Calculated properties

HSE12s predicts that cubic Au2 Mn1 Sn1 [Fm-3m] has a net magnetization of 1.13 μB/atom.
PBEsol predicts that tetragonal Al2 Fe1 Ir2 Mn1 Nb2 [P-4m2] has a net magnetization of 0.11 μB/atom.
TM predicts that RuIr2Ge [Fm-3m] has a net magnetization of 0.57 μB/atom.
r2SCAN predicts that tetragonal Mn1 Pd1 [P4/mmm] ((001) in-plane biaxial strain of +2%) (remark: not the ground state; doubtful: it relaxed to a cell whose proportions differ from the given one's by over 8%) has a net magnetization of 2.28 μB/atom.